LaAuZn4Si2 (P4/mmm) by r2SCAN => ΔEf -0.43 eV/atom
Ta3B4C (P6_3/mmc) by r2SCAN => ΔEf -0.70 eV/atom
BiCs (P3_121) by PBE => ΔEf -0.35 eV/atom
Sr2BC3N3 (Cm) by r2SCAN => ΔEf -0.40 eV/atom